Simulation summary

amorphous InGaZnO4, O atom (neighbours Ga at 1.91 Å (which has 4 O), In at 2.08 Å (5 O), Zn at 2.19 Å (4 O), In at 2.38 Å (3 O); 2.98 Å from the defect) at an O vacancy holding one H (charge -1; as H on metal; the missing O was bonded to 3 In and 1 Zn; nearest metals In at 2.1 Å, Zn at 2.3 Å, In at 2.5 Å, In at 2.8 Å and Ga at 3.0 Å)
functional: LAK on r²SCAN geometries
remark: such values missed their lab check; a learned potential made the glass; it may ionize in a larger cell; metals trap two of the electrons, and in HSE06 such forms are almost never as stable as charge +1; includes a lasting rearrangement of the glass
quadrupole coupling C_Q of ¹⁷O: 3.23 MHz
field-gradient asymmetry η: 0.60